DFT results

[r2SCAN] Y2CoSi (space group P21/m): bare plasma frequency ω_pl = 1.87 eV, Fermi-surface rms average of v_F = 2.45 ×10⁵ m/s, electrical resistivity times electron MFP = 35.7 ×10⁻¹⁶ Ω m², lowest free-carrier plasma energy = 1.36 eV, highest plasma frequency ω_p in any direction = 2.26 eV, resistivity–mean free path product along the best axis = 25.4 ×10⁻¹⁶ Ω m²
[r2SCAN] Zn2(HPO3)2·5H2O (space group P-1, #2): number of electrons in occupied 3d states per Zn atom = 10, centroid of the occupied Zn 3d PDOS (E_VBM = 0) = -3.57 eV, number of electrons in occupied 1s states per H atom = 0.5, centroid of the occupied H 1s PDOS (E_VBM = 0) = -5.78 eV, number of electrons in occupied 3p states per P atom = 1.5, centroid of the occupied P 3p PDOS (E_VBM = 0) = -5.21 eV
[r2SCAN] CuNa2CsO2 (space group Pnnm, #58): hull distance = 3 meV/atom, cohesive energy = 3.28 eV/atom, calculated density = 4.03 g/cm^3
[r2SCAN+rVV10] Cd2RbCs3Br8 (space group P-3m1, #164): formation energy = -1.56 eV/atom